First-principles data

Within DFT-r2SCAN, a F interstitial (F_i) in 3C-silicon carbide (charge state +1) (remark: rough, as an atom is too loosely held to be harmonic) is found to have a k_stretch(F–C) for the nearest C of 8.6 eV/Å², a k_stretch(F–Si) for the nearest Si of 17.7 eV/Å², a k_stretch(F–C) for the 2nd closest C atom to F of 6.9 eV/Å² and a bond-stretching force constant between fluorine and each of its 2nd to 3rd closest silicon atoms of 3.3 eV/Å².

A Zn atom (neighbours O at 1.98, 2.00, 2.02 and 2.07 Å; nearest metal Zn at 2.71 Å; 1.96 Å from the defect) at an O vacancy (charge +1; the missing O was bonded to 1 In, 1 Ga and 2 Zn; nearest metals Ga at 1.9 Å, In at 2.0 Å, Zn at 2.0 Å, Zn at 2.8 Å and Zn at 2.9 Å) in amorphous phase of In-Ga-Zn-O with 5:1:6 cation stoichiometry was studied in HSE06 on r2SCAN geometries (remark: a learned potential made the glass; it may ionize in a larger cell; this form is never the stable one in HSE06), where its l = 0 component of the spin population in the atom's PAW augmentation sphere equals 0.008 electrons, its p-projected spin density integrated over the atomic PAW sphere equals 0.010 electrons and its d component of the site-projected spin magnetisation (PAW sphere) equals 0.009 electrons.

an O vacancy near an interface of the HfO2/SiO2/Si(001) stack (within the amorphous HfO2 layer, at a distance of 1.6 Å from its first boundary with SiO2 (interface 2), site with 3 nearest-neighbor Hf) was studied in DFT-HSE06 (remark: one site in one model; this method missed its lab check), where its A_iso(177Hf) of the atom with the highest spin population, q = -1 equals 12.8 MHz.

Within r2SCAN on r2SCAN+rVV10 geometries, a Si atom (bonded to H and 3 N) of intact adsorbed SiH(NMe2)3 on clean Ir(111) (adsorbate coverage of 0.98 per nm²) (remark: at best metastable, as a reacted form is lower) is found to have a ground-state partial charge on Si from Bader analysis of 2.94 e, a Si Bader charge (core-hole state, incl. hole charge) of 2.57 e and a screening electrons gained by the adsorbate with the core hole (Bader count, which overstates charge transfer) of 0.59.

the gas-phase ion-pair formation e⁻ + SiMe2(SiMe3) → SiMe(SiMe3)⁺ + CH3⁻ + e⁻ was studied in PBE0-D3(BJ)//ωB97X-D3(BJ) (remark: not checked against measurements), where its thermodynamic threshold (T = 0 K) equals 9.96 eV.

a Ge vacancy near the interface of pseudomorphic Si0.75Ge0.25 on Si(001) (0.7 Å into the Si0.75Ge0.25 from interface 1, at a site bonded to 4 Si) was studied in TASK (remark: one site in one model; a nearby site is lower; a lower state of another sort isn't counted; the same calculation in HSE06 missed its lab check), where its disproportionation energy U_eff for 2 D^q → D^(q+1) + D^(q−1), q = +1 equals 0.01 eV.

The nearest metal to an H on metal at an O vacancy holding one H (charge +1) in underdense amorphous InGaZnO4 of density 4.75 g/cm³ was studied in DFT-r2SCAN (remark: such values missed their lab check, which had only other elements; a learned potential made the glass; some sites include a lasting rearrangement of the glass), where its average absolute ¹¹⁵In quadrupole coupling constant C_Q over 7 sites occupied by In equals 266 MHz, its minimum magnitude of the ¹¹⁵In quadrupolar coupling constant C_Q over 7 In sites equals 187 MHz, its highest absolute value of C_Q(¹¹⁵In) across 7 sites occupied by indium equals 405 MHz and its standard deviation (1σ) of the magnitude of the ¹¹⁵In quadrupolar coupling constant C_Q over 7 In sites equals 73 MHz.

Within rev-vdW-DF2, the reaction AlBr* + H* → Al* + HBr* on W(110) (remark: this method puts whole depositions too far uphill) is found to have a ΔE_rxn (species adsorbed separately) of 2.15 eV.

Within B2GP-PLYP-D3(BJ)//ωB97X-D3(BJ), gaseous MoO2(NEt2) (name: (diethylamido)dioxomolybdenum) (remark: not checked against measurements) is found to have a vertical ionisation energy (VIE) of 7.81 eV, an adiabatic ionization energy (AIE) of 7.48 eV, an EA_vert of 1.23 eV, an adiabatic electron affinity of 1.44 eV and a vertical detachment energy of the anion of 1.44 eV.

Within optB88-vdW//rev-vdW-DF2, CH3I adsorbed on Rh(111) (remark: the same calculation in rev-vdW-DF2 missed its lab check on binding energies) is found to have a Gibbs free energy change on adsorption (harmonic) at 200 °C and 10 Pa of -0.05 eV, a Gibbs free energy change on adsorption (harmonic) at 300 °C and 10 Pa of 0.17 eV and a Gibbs free energy change on adsorption (harmonic) at 400 °C and 10 Pa of 0.38 eV.

RuO4 adsorbed on a full inhibitor layer of benzenethiol (bound by PhSH → C6H5S* + ½ H2; 5.4 per nm²), less one molecule per cell, on bare Cu(111) (1.48 nm² cell) was studied in r2SCAN+rVV10 (remark: it binds more strongly between the inhibitors; the adsorbed precursor is ionized, so this holds only at about one per cell), where its shortest distance from the molecule's Ru to an inhibitor's H equals 3.03 Å, its z-position of the precursor Ru relative to the top heavy atom of the undisturbed layer equals 2.2 Å and its net charge of the adsorbed molecule by Bader charge analysis equals -0.53 e.

the elementary step CH2C(O)CHC(CH)O* + O* → CH2C(O)CHC(C)O* + OH* on Mo(321) was studied in rev-vdW-DF2 (remark: not checked against measurements), where its ΔE_rxn (species adsorbed separately) equals 0.16 eV.

Within DFT-r2SCAN, wurtzite AlN co-doped with Ga (12.5% of cation sites) and Lu (12.5% of cation sites) (stress-free, Al36Ga6Lu6N48 SQS supercell, one configuration, monodomain) (remark: the same calculation in r2SCAN+rVV10 missed its lab check) is found to have a d33 of 7.2 pm/V, a d31 of -3.0 pm/V, a d15 of -3.0 pm/V and a film piezoelectric modulus d33,f under substrate clamping, along c of 4.95 pm/V.

Within r2SCAN + Boltzmann transport, C49 HfSi2 (Cmcm) (remark: this method missed its lab check) is found to have an a-axis phonon-limited resistivity at 295 K of 14.1 uOhm cm, a phonon-limited electrical resistivity along b at 295 K of 35.9 uOhm cm, a c-axis phonon-limited resistivity at 295 K of 11.7 uOhm cm and a direction-averaged phonon-limited resistivity at 295 K of 16.3 uOhm cm.

Within r2SCAN+rVV10//rev-vdW-DF2, cyclo[C(CH2CH3)(SiH)CHCHCHCH] adsorbed on Ni/Si-terminated NiSi(111) (remark: the same calculation in rev-vdW-DF2 missed its lab check; the surface itself rearranges) is found to have a formation energy relative to CH4(g), SiH4(g) and H2(g) of 5.82 eV.

the second intermediate in the aqueous cleavage of the Si-O bond of Si(OH)2F-OH by HF2⁻ (3 further explicit waters, etchant at 1 mol/L, associative path; at this point: adduct) was studied in B3LYP-D4/C-PCM, where its distance between the central Si and the leaving O equals 1.889 Å.